HSE06 predicts that LiTl2AlF6 (space group Fm-3m) has a calculated min. direct gap of 5.45 eV.
HSE06 gives Tl2Sn2S3 (space group C2/c) a calculated min. direct gap of 1.32 eV.
r2SCAN+rVV10 gives VSbO3 (space group R-3) a shear modulus G of 29 GPa and a modulus of elasticity in tension of 70 GPa.
r2SCAN gives Si2AsPH2 (space group P21) a volume per atom of 16.6 Å³ per atom.